compound & space group & case & functional & remark & result \\
\hline
TaNb2Ru2N5 & P3m1, no. 156 & - & HSE06 & - & calculated band gap 0.00 eV \\
Sc4Se3SCl4 & Fmm2, no. 42 & +2% biaxial strain in the (001) plane, other dimensions held & r²SCAN+D3(BJ) & - & average nearest-neighbor distance 2.568 Å; shortest bond length from S to its first coordination sphere 2.594 Å; maximum distance from S to its first-shell neighbors 2.647 Å \\
Sr2TeI2 & R-3m, no. 166 & - & GLLB-SC & - & CBM effective mass 0.64 m0 \\
NbMo2C2 & R-3m, no. 166 & - & HSE06 & - & softest optical mode frequency at q = 0 (negative if unstable) 106.4 cm-1 \\
Sn2Ge3SeTe4 & R3m, no. 160 & -1.6% biaxial strain in the (11-20) plane & rVV10 & - & strain energy 3.539 meV atom⁻¹; average in-plane normal stress (+ tensile, − compressive) -1.218 GPa \\
ZnAlPSe & R3m, no. 160 & +2.4% biaxial strain in the (0001) plane, other dimensions held & PBEsol & - & strain energy 12.41 meV atom⁻¹; average in-plane normal stress (+ tensile, − compressive) 3.990 GPa \\
In2Ga2STeSe2 & Pm, no. 6 & - & rVV10 & - & formation energy -0.47 eV atom⁻¹ \\
CsVOBr3Cl & P1, no. 1 & - & rVV10 & doubtful & CBM effective mass 3.62 m0 \\
BeAg2GeTe3Se & P1, no. 1 & - & HSE06 & - & V/N 27.2 Å³/atom \\
La3Y3InGa2Ge3 & C2 & +3% biaxial strain in the (001) plane & PET-OMat-S (machine-learned potential) & - & V/N 27.5 Å³/atom \\
Ti3Ta3C2N4 & P3m1, no. 156 & - & MACE-MPA-0 (machine-learned potential) & - & bulk modulus B 294 GPa \\
TiMo2AlC2 & P63/mmc & - & PBEsol & - & formation energy -0.54 eV atom⁻¹ \\